[r²SCAN] VSnSe4 (P2/m, No. 10): density of states within about 0.4 eV of the Fermi energy = 0.474 states/eV per atom, largest local spin magnetic moment μ_spin = 1.379 Bohr magnetons
[LDA] GdOBr (P4/nmm, No. 129): magnetic moment = 2.3 μB/atom
[MACE-MPA-0 (machine-learned potential)] CdAl2O4 (R3m, No. 160): cell volume per atom = 11 Å3/atom
[MACE-MPA-0 (machine-learned potential)] Sn2SiGeS8 (Imm2, No. 44): min. optical phonon freq. at Γ (imag. as negative) = -263.5 1/cm
[PBE+D3(BJ)] GaB5N3P3 (Amm2, No. 38), under 1.5 GPa: unit-cell edge length a = 6.418 angstrom, lattice constant b = 8.956 angstrom, cell length c = 5.180 angstrom, D_calc = 2.886 g/cm^3, nearest-neighbor distance averaged over all atoms = 1.614 angstrom, shortest P nearest-neighbour distance = 1.753 angstrom
[GGA-PBEsol] Rb5AgTe3 (P-62m, No. 189), under 1 GPa: CBM effective mass = 0.24 m_0
[rev-vdW-DF2] TiMo3S5Te3 (P3m1, No. 156): cell volume per atom = 20 Å3/atom
[GFN1-xTB (tight binding)] WSe2, 2D sheet (remark: without LO-TO splitting): highest phonon wavenumber at q = 0 (without LO–TO splitting) = 310 1/cm
[GGA-PBEsol] CdZnSi2O6 (R3): static dielectric constant ε_0 = 14
[PET-OMat-S (machine-learned potential)] AlMoN2 (P6_3/mmc, No. 194): single-crystal elastic constant C11 = 512.9 GPa, single-crystal elastic constant C12 = 124.3 GPa, single-crystal elastic constant C13 = 127.3 GPa, single-crystal elastic constant C33 = 765.5 GPa, single-crystal elastic constant C44 = -8.67 GPa
[GGA-PBE] ZnHgTe2 (R3m), +1% biaxial strain in the (0001) plane: cell volume per atom = 33 Å3/atom
[GGA-PBE] Al3Ga3N4As2 (Amm2, No. 38), under 5 GPa: density of states within about 0.4 eV of the Fermi energy = 0.212 states/eV per atom